First-principles data

RbBrO4 in Pnma | r2SCAN shifted to the HSE06 gap | refractive index at 589 nm for light polarized along a 1.65 | index of refraction for b-polarized light (589 nm) 1.63 | index of refraction for c-polarized light (589 nm) 1.64
Mg2CoF6 in R3 | r2SCAN+U shifted to the HSE06 gap | ordinary refractive index at 589 nm 1.42 | index of refraction for c-polarized light (589 nm) 1.41
Np$_2$TlBr$_6$ in C2/m, No. 12 | r2SCAN+rVV10 shifted to the HSE06 gap | refractive index at 589 nm at 17° to the c axis 1.97 | index of refraction for b-polarized light (589 nm) 2.05 | index of refraction at 15° to the a-axis for a wavelength of 589 nm 2.17
C$_{13}$H$_{12}$O$_2$S$_2$ in P$\bar{1}$, No. 2 | r2SCAN+rVV10 shifted to the HSE06 gap | refractive index n at 45° from [010] (λ = 589 nm) 1.70 | refractive index at 589 nm at 29° to the c axis 1.88 | index of refraction at 9° to the a-axis for a wavelength of 589 nm 1.99